Computed values

PET-MAD-S 1.6 (machine-learned potential) gives Be1 Cd4 Te5 (Imm2) a shear modulus (Hill average) of 15.79 GPa, a Young's modulus (Hill average) of 41.88 GPa, a Poisson's ratio (Hill average) of 0.327, a longitudinal speed of sound in a polycrystal of 3.295 km/s, a transverse speed of sound in a polycrystal of 1.672 km/s and an elastic Debye temperature of 175.3 K.